Simulation summary

BaF10Pb3Zn (I4mm) / r²SCAN / density: 7.16 g/cm³ / energy above competing phases: 7 meV/atom / cohesive energy: 4.28 eV/atom
Sn5Ti6 (P6_3/mmc) / LDA / density: 7.31 g/cm³ / states at Fermi level: 0.99 per eV per atom
InPt2Sn2 (P-3m1) / r²SCAN / density: 11.46 g/cm³ / energy above competing phases: 156 meV/atom / cohesive energy: 4.48 eV/atom / states at Fermi level: 0.33 per eV per atom
K4SiO4 (potassium orthosilicate) (P-42_1c) / r²SCAN / density: 2.67 g/cm³ / cohesive energy: 4.32 eV/atom